First-principles data

Cl<sub>2</sub>Tl in I4<sub>1</sub>/a, tetragonal, holes by HSE06 + SOC (remark: The holes are so heavy that they may hop rather than move in bands, which the calculation assumes) => thermoelectric power (TEP) at 600 K with doping of 1e+18 per cubic centimetre 788 μV/K, thermoelectric power (TEP) at 600 K with doping of 1e+19 per cubic centimetre 590 μV/K, thermoelectric power (TEP) at 600 K with doping of 1e+20 per cubic centimetre 391 μV/K, thermoelectric power (TEP) at 600 K with doping of 1e+21 per cubic centimetre 193 μV/K
cubic antiperovskite AuCa<sub>3</sub>N by DFT-r2SCAN => frequency-pressure slope of the highest phonon mode 11.3 cm-1/GPa, Gruneisen parameter of the highest phonon mode 2.04, minimum mode Grüneisen parameter for frequencies at or above 50 cm-1 0.2, K 59 GPa
GeIrP in Pmn2<sub>1</sub>, orthorhombic, holes by r²SCAN + SOC (remark: The undoped crystal's own electrons and holes change the coefficient by 10 μV/K or more up to 10¹⁸ per cm³ at 300 K, up to 10¹⁹ at 600 K and up to 10²⁰ at 900 K, and the second set's often at heavier doping and lower temperature too. Those values hang on the gap, and on giving electrons and holes the same relaxation time. r2SCAN usually makes a gap too narrow. HSE06 gives these bands a gap of 0.45 eV) => peak τ-scaled power factor σS²/τ at 300 K 27 ×10¹⁰ W/(m K² s), peak τ-scaled power factor σS²/τ at 600 K 82 ×10¹⁰ W/(m K² s), peak τ-scaled power factor σS²/τ at 900 K 130 ×10¹⁰ W/(m K² s)
wurtz-stannite Cu<sub>2</sub>S<sub>4</sub>SiZn, holes by r²SCAN + SOC => thermoelectric power (TEP) at 900 K with doping of 1e+18 per cubic centimetre 733 μV/K, thermoelectric power (TEP) at 900 K with doping of 1e+19 per cubic centimetre 535 μV/K, thermoelectric power (TEP) at 900 K with doping of 1e+20 per cubic centimetre 341 μV/K, thermoelectric power (TEP) at 900 K with doping of 1e+21 per cubic centimetre 170 μV/K
YCuMgSe3 in P21/m by DFT-r2SCAN => optical permittivity ε<sub>opt</sub> 7.73, ionic dielectric constant ε<sub>ion</sub> 9.96, refractive index n 2.78, birefringence δ 0.281, electronic zero-frequency reflectivity R(0) 0.222, high-frequency polarizability α<sub>∞</sub> 21.3 Å³ per formula unit
AsMgO<sub>6</sub>Sb in P-31c, trigonal by DFT-r2SCAN => square root of the c-axis mean-square displacement (MSD) of Mg at 298 K 0.077 Å, root mean square atomic displacement (Mg, ⊥ c, 298 K) 0.080 Å, square root of the c-axis mean-square displacement (MSD) of Sb at 298 K 0.069 Å, root mean square atomic displacement (Sb, ⊥ c, 298 K) 0.051 Å, square root of the c-axis mean-square displacement (MSD) of As at 298 K 0.063 Å, root mean square atomic displacement (As, ⊥ c, 298 K) 0.052 Å
AlF<sub>5</sub>K<sub>2</sub> in P4/mmm, tetragonal, mobile electrons by r²SCAN + SOC => thermoelectric power (TEP) at 900 K with doping of 1e+18 per cubic centimetre -580 μV/K, thermoelectric power (TEP) at 900 K with doping of 1e+19 per cubic centimetre -383 μV/K, thermoelectric power (TEP) at 900 K with doping of 1e+20 per cubic centimetre -194 μV/K
La<sub>4</sub>LiNiO<sub>8</sub> in Cmmm, orthorhombic by r²SCAN+U (remark: without LO-TO splitting) => highest optical phonon frequency at Γ 694 1/cm
IMnO<sub>2</sub>Sr in Cmcm, orthorhombic by r²SCAN+U => net spin moment 0.00 μB per atom
Ag<sub>2</sub>F<sub>6</sub>Ge in P2<sub>1</sub>/c, monoclinic by DFT-r2SCAN => Frohlich constant for electrons 3.98, conduction-band polaron binding energy 139 meV, electron-polaron mass m<sub>pol</sub> 1.3 m0, Fröhlich electron-phonon coupling parameter for holes 19.7, mean energy of the longitudinal polar phonons 33 meV
Ag<sub>2</sub>FeO<sub>8</sub>RbV<sub>2</sub> in P-3, trigonal by r²SCAN+U and HSE06 => band center of the strongest IR absorption 729 1/cm, highest infrared intensity among the vibrational modes 6853 km/mol, summed IR intensity ΣI_IR 13589 km/mol, highest polar LO phonon frequency 968 1/cm
beta-O<sub>2</sub>Pt in Pnnm, orthorhombic by r²SCAN + SOC (remark: The undoped crystal's own electrons and holes change the coefficient by 10 μV/K or more up to 10¹⁸ per cm³ at 600 K and up to 10²⁰ at 900 K, and the second set's often at heavier doping and lower temperature too. Those values, of which some even have their sign reversed, hang on the gap, and on giving electrons and holes the same relaxation time. r2SCAN usually makes a gap too narrow. HSE06 gives these bands a gap of 2.04 eV) => S (undoped, 600 K) 7 μV/K, S (undoped, 900 K) -103 μV/K
Mo<sub>2</sub>O<sub>16</sub>P<sub>4</sub>Sr in P2<sub>1</sub>/c, monoclinic by r²SCAN+U => rms displacement u<sub>rms</sub> of P along [100] at T = 298 K 0.076 Å, √⟨u_b²⟩ of P at 298 K 0.073 Å, square root of the c-axis mean-square displacement (MSD) of P at 298 K 0.071 Å, rms displacement u<sub>rms</sub> of O along [100] at T = 298 K 0.107 Å, √⟨u_b²⟩ of O at 298 K 0.106 Å, square root of the c-axis mean-square displacement (MSD) of O at 298 K 0.101 Å
F<sub>5</sub>VY in C2/c, monoclinic, evaluated at temperature T = 300 K by r²SCAN+U => phonon frequency below which 50% of the heat is carried 61 1/cm, phonon frequency below which 90% of the heat is carried 206 1/cm
CaO<sub>6</sub>PtSr<sub>2</sub> in P2<sub>1</sub>/c, monoclinic by DFT-r2SCAN (remark: may be too low, without LO-TO splitting) => largest phonon frequency in the Brillouin zone 708 1/cm
ordered Hf<sub>0.875</sub>Ti<sub>0.125</sub>O<sub>2</sub> in P-1, triclinic by DFT-r2SCAN => root-mean-square displacement of Hf along one axis at 0 K 0.026 Å, root-mean-square displacement of Ti along one axis at 0 K 0.038 Å, root-mean-square displacement of O along one axis at 0 K 0.052 Å
CsSb in P2<sub>1</sub>2<sub>1</sub>2<sub>1</sub>, orthorhombic by r²SCAN+rVV10 and r²SCAN => maximum thickness-shear-mode (TSM) coupling coefficient k² 2.0 %, maximum e<sub>31</sub>,f 0.17 C/m², maximum energy harvesting figure of merit 0.37 GPa
GaO<sub>9</sub>P<sub>3</sub> in Cc, monoclinic by DFT-r2SCAN (remark: signs depend on the cell's orientation) => piezoelectric modulus e<sub>31</sub> 0.02 C/m², piezoelectric modulus e<sub>32</sub> -0.06 C/m², piezoelectric modulus e<sub>33</sub> 0.10 C/m², piezoelectric modulus e<sub>35</sub> 0.08 C/m²
CaLu<sub>2</sub>O<sub>4</sub> in Pnma, orthorhombic by DFT-r2SCAN => root-mean-square displacement of Ca along one axis at 0 K 0.049 Å, root-mean-square displacement of Lu along one axis at 0 K 0.029 Å, root-mean-square displacement of O along one axis at 0 K 0.056 Å
GaO<sub>5</sub>SrTa in C2/c, monoclinic by DFT-HSE06 => optical permittivity ε<sub>opt</sub> 3.66, refractive index n 1.91, birefringence δ 0.048, electronic zero-frequency reflectivity R(0) 0.098, high-frequency polarizability α<sub>∞</sub> 12.2 Å³ per formula unit
BiSbSe3 in Pnma by r²SCAN+rVV10 and r²SCAN => Raman shift of the strongest line 162 1/cm, percentage of the total Raman spectral area in the strongest line 28, scattering efficiency per unit path length and solid angle of the strongest Raman peak 39000 ×10⁻⁹ per cm per sr, Raman scattering efficiency dS/dΩ summed over all modes 140000 ×10⁻⁹ per cm per sr, average electronic contribution to the dielectric constant 13.74
CuInPt<sub>2</sub> in P4/mmm, tetragonal by PBEsol + SOC => ħω_max 28 meV
PbIBr in Pnma by r²SCAN+rVV10 and r²SCAN => Fröhlich electron-phonon coupling parameter for holes 3.30, hole polaron stabilization energy 48 meV, polaron-renormalised hole mass 1.4 m0, mean energy of the longitudinal polar phonons 14 meV
ordered Zr<sub>0.5</sub>Ti<sub>0.5</sub>Se<sub>2</sub> in P2/m, monoclinic, mobile electrons by HSE06 + SOC => thermoelectric power (TEP) at 600 K with doping of 1e+18 per cubic centimetre 66 μV/K, thermoelectric power (TEP) at 600 K with doping of 1e+19 per cubic centimetre -222 μV/K, thermoelectric power (TEP) at 600 K with doping of 1e+20 per cubic centimetre -263 μV/K, thermoelectric power (TEP) at 600 K with doping of 1e+21 per cubic centimetre -121 μV/K
AgSe<sub>3</sub>Te in C2/m, monoclinic by HSE06 + SOC => lowest principal conductivity over scattering time at 300 K without doping 0.032 ×10¹⁸ per Ω m s, lowest principal conductivity over scattering time at 600 K without doping 0.41 ×10¹⁸ per Ω m s, lowest principal conductivity over scattering time at 900 K without doping 1.1 ×10¹⁸ per Ω m s
B<sub>3</sub>Mo in R-3m, rhombohedral by DFT-r2SCAN => lattice vibrational free energy at 50 K 103 meV/atom, lattice vibrational free energy at 100 K 103 meV/atom, lattice vibrational free energy at 200 K 99 meV/atom, lattice vibrational free energy at 298 K 91 meV/atom, lattice vibrational free energy at 600 K 37 meV/atom, lattice vibrational free energy at 1000 K -84 meV/atom
high-pressure O<sub>3</sub>U, evaluated at temperature T = 600 K by DFT-r2SCAN => phonon frequency below which 50% of the heat is carried 53 1/cm, phonon frequency below which 90% of the heat is carried 531 1/cm
CaGaIrO<sub>6</sub> in P-31c, trigonal by DFT-r2SCAN => DOS-weighted average phonon frequency ω<sub>av</sub> 353 1/cm, first-moment Debye temperature 677 K, largest phonon DOS gap 51 1/cm, zero-point energy 65.6 meV/atom, constant-volume specific heat capacity at 298 K 0.432 J/(g K)
Ca<sub>3</sub>O<sub>8</sub>Ta<sub>2</sub> in I4<sub>1</sub>/a, tetragonal by DFT-r2SCAN => formation enthalpy -3.31 eV per atom
F<sub>4</sub>Pd in Fdd2, orthorhombic by DFT-r2SCAN (remark: signs depend on the cell's orientation) => r<sub>51</sub>^ion -1.21 pm/V, r<sub>13</sub>^ion -0.60 pm/V, r<sub>42</sub>^ion -1.17 pm/V, r<sub>23</sub>^ion -0.49 pm/V, r<sub>33</sub>^ion -1.00 pm/V
Sc2Se3 in Fddd by HSE06 + SOC => intrinsic conductivity per unit relaxation time (σ/τ) at T = 600 K 2.3e-05 ×10¹⁸ per Ω m s, intrinsic conductivity per unit relaxation time (σ/τ) at T = 900 K 0.0029 ×10¹⁸ per Ω m s
Cs2AgAuCl6 in I4/mmm, at 300 K by r²SCAN+rVV10 => median MFP of heat-carrying phonons 8.5 nm, median speed of heat-carrying phonons 1.5 km s⁻¹, τ<sub>median</sub> of heat-conducting phonons 4.8 ps